{"compound": "UPt₂In", "space_group": "I4/mmm, no. 139", "system": "under biaxial strain of +2% in the (001) plane", "method": "HISS", "net magnetization [μB per atom]": 0.0}
{"compound": "Mn₂Fe₃Pt₂Ni", "space_group": "Pmm2, no. 25", "system": "at 3 gigapascals", "method": "r2SCAN", "remark": "not the ground state", "net magnetization [μB per atom]": 2.3}
{"compound": "Ba₂CoB₂O₆", "space_group": "R3̄m, no. 166", "method": "r2SCAN", "net magnetization [μB per atom]": 0.3}
{"compound": "NbRuCoIr", "space_group": "F4̄3m, no. 216", "method": "r2SCAN", "net magnetization [μB per atom]": 0.8}